PBEsol gives an Y₂SiS(101) slab in I4₁/amd, no. 141 (10.1-Å-thick slab) a workfunction of 3.96 eV.
rev-vdW-DF2+SOC predicts that the (10-10) surface of CrPdP in P-62m (5.5 Å film) has a workfunction of 4.50 eV.
r2SCAN predicts that the (11-20) surface of La2SbSe in R-3m (4.4 Å film) has a workfunction of 2.77 eV.
PBEsol gives a Zn₄Pd₅Sc(110) slab in P4/mmm, no. 123 (6.7-Å-thick slab) a workfunction of 4.57 eV.
rMS-RPBEl predicts that a Cu₂Pd₃V(101) slab in P4/mmm, no. 123 (13.2-Å-thick slab) has a workfunction of 4.30 eV.
MS1 predicts that an Al₁₂Ti(001) slab in Im-3, no. 204 (11.4-Å-thick slab) has a workfunction of 4.14 eV.
PBEsol predicts that the (10-10) surface of TiNiSi in P-62m (10.5 Å film) has a workfunction of 3.70 eV.
optB88-vdW gives the (0001) surface of Hf2Se in P63/mmc (12.2 Å film) a workfunction of 4.36 eV.
PBEsol predicts that the (001) surface of MnFe4 in I4/mmm (7.0 Å film) has a workfunction of 4.05 eV.
r2SCAN gives an Y₆CSe₃S₂(010) slab in C2/m, no. 12 (11.6-Å-thick slab) a workfunction of 2.72 eV.
r2SCAN+rVV10 predicts that a CuTiHf(110) slab in P4/nmm, no. 129 (4.3-Å-thick slab) has a workfunction of 4.14 eV.
HSE06 gives an AlIrTcTa(110) slab in F-43m, no. 216 (8.7-Å-thick slab) a workfunction of 4.65 eV.
r2SCAN gives an In₅Ti₂Zr(100) slab in I4/mmm, no. 139 (8.5-Å-thick slab) a workfunction of 4.26 eV.
HSEsol predicts that the (11-20) surface of VPdS2 in P-6m2 (4.6 Å film) has a workfunction of 4.91 eV.
HSEsol gives a Cu₈Cr(001) slab in I4/mmm, no. 139 (5.4-Å-thick slab) a workfunction of 4.42 eV.
HSE06 gives the (101) surface of AgSn4 in P4/nbm (8.8 Å film) a workfunction of 4.13 eV.
r2SCAN gives a Zr₄Hf₂Sc(11-20) slab in R-3m, no. 166 (6.4-Å-thick slab) a workfunction of 3.17 eV.
HSE06 gives a Fe₂YbGe₂(100) slab in I4/mmm, no. 139 (3.9-Å-thick slab) a workfunction of 4.33 eV.
WC predicts that a neutral Ru vacancy in a sheet of RuS (36-atom cell) (remark: doubtful) has a workfunction of 4.69 eV.
HSE06 gives a SrP₂(001) slab in P2₁/c, no. 14 (11.9-Å-thick slab) (remark: doubtful: the run may have ended in a false, metastable or unconverged electronic or spin state) a workfunction of 3.92 eV.
LDA gives a Sn₂InAu₈(100) slab in C2/m, no. 12 (7.4-Å-thick slab) a workfunction of 4.66 eV.
PBEsol+SOC predicts that a rocksalt plutonium monoantimonide(001) slab (12.3-Å-thick slab) has a workfunction of 4.09 eV.
LDA predicts that a two-dimensional (2D) nanosheet of VMoTe₄ in Cm, no. 8 (number of layers: 1) (remark: doubtful) has a workfunction of 5.03 eV.
HISS predicts that a (110) surface slab of Au₂PtLa₈ (≈10-Å-thick layer, indices in the ordered crystal's lattice basis) has a workfunction of 2.78 eV.
PBEsol+D3(BJ) gives P substituting for Te (next to 1 Bi and 5 Sb) in a sheet of BiSb3Se4Te2 (1 in 4) (remark: doubtful) a workfunction of 5.57 eV.
HSE06 predicts that an AlPdTi(10-10) slab in P6₃/mmc, no. 194 (15.4-Å-thick slab) has a workfunction of 4.89 eV.
r2SCAN gives a SnInY(11-20) slab in P3m1, no. 156 (11.4-Å-thick slab) a workfunction of 4.06 eV.
r2SCAN+D3(BJ)-ATM+SOC gives a CuPdHfSi₂(100) slab in I-4m2, no. 119 (3.8-Å-thick slab) a workfunction of 4.26 eV.
r2SCAN gives an Ir₂LaB₂C(100) slab in I4/mmm, no. 139 (3.8-Å-thick slab) a workfunction of 4.12 eV.
TM gives the (110) surface of HfPd2Cu in P4/mmm (9.4 Å film) a workfunction of 4.41 eV.
SCAN+rVV10 predicts that the (110) surface of TiNbV in P4/nmm (4.5 Å film) has a workfunction of 4.49 eV.
r2SCAN+D3(BJ)-ATM gives the (001) surface of Sc2InN in Cmcm (11.2 Å film) a workfunction of 3.33 eV.